Computed values

* indium gallium aluminum arsenide In4GaAl2As7 (R3m), neutral arsenic-site vacancy (site 2 of 7), 42-atom supercell, referenced to the pure elements: MS-B86bl (remark: doubtful: it includes the strain energy of another functional's geometry) ΔEf 2.75 eV
* platinum indium fluoride PtInF6 (P-1), neutral hydrogen interstitial, 32-atom supercell, referenced to the pure elements: PET-OMAD-S (machine-learned potential) ΔEf -1.51 eV
* potassium cadmium tin sulfide K2CdSnS4 (C2), neutral native potassium interstitial, 32-atom supercell, referenced to the pure elements: r2SCAN+rVV10 ΔEf 0.05 eV
* Sc3Zn2Ga intermetallic (P-3m1), neutral zinc-site vacancy, 36-atom supercell, referenced to the pure elements: PET-OMAD-S (machine-learned potential) ΔEf 1.44 eV